Crystal	Case	Functional	Static k value perpendicular to the c-axis at fixed strain	ε_∥(0) for E ∥ c at fixed strain
wurtzite Al0.75Sc0.25N with Ca on 4.17% of the cation sites and O on 4.17% of the anion sites	stress-free, one quasi-random Al34Sc12Ca2N46O2 cell	LDA	9.51	13.11
calcium- and hafnium-codoped wurtzite Al0.67Sc0.33N, with 8.33% and 8.33% of cation sites occupied, respectively	no applied stress, one SQS realization with cell contents Al24Sc16Hf4Ca4N48	GGA-PBEsol	10.79	18.64